Computed values

At the SCAN level, tetragonal Na₂HF in P4/mmm (remark: doubtful: it includes the strain energy of another functional's geometry) shows a mixing energy relative to NaF and NaH in the Fm-3m structure of 7.933 meV atom⁻¹.